{"formula": "triclinic CrTiP2O8", "sg": "P1, No. 1", "xc": "r²SCAN+U", "hull distance [meV atom⁻¹]": 33, "density ρ [g/cm^3]": 3.27}
{"formula": "monoclinic TiBaGeO5", "sg": "C2/c, No. 15", "xc": "r²SCAN shifted to the HSE06 gap", "RI (long-wavelength limit)": 2.02, "ε∞": 4.07, "refractive index at 589 nm": 2.08, "optical anisotropy Δn in the long-wavelength limit": 0.176, "birefringence at 589 nm": 0.207, "Abbe number": 23}
{"formula": "ScIr6Si4", "sg": "P-6m2", "xc": "r²SCAN", "E_form [eV/atom]": -0.86}
{"formula": "tetragonal MnRb3Br5", "sg": "I4/mcm, No. 140", "xc": "r²SCAN+U+rVV10 shifted to the HSE06 gap", "RI (long-wavelength limit)": 1.71, "ε∞": 2.93, "refractive index at 589 nm": 1.74, "optical anisotropy Δn in the long-wavelength limit": 0.009, "birefringence at 589 nm": 0.010, "Abbe number": 34}